compound, case, method, remark, VDE (anion) [eV]
gaseous IrI(CO), name: carbonyliodoiridium, r2SCAN-D4//ωB97X-D3(BJ), "not checked against measurements; probably a little low, as the bonds to iodine come out too short", 3.38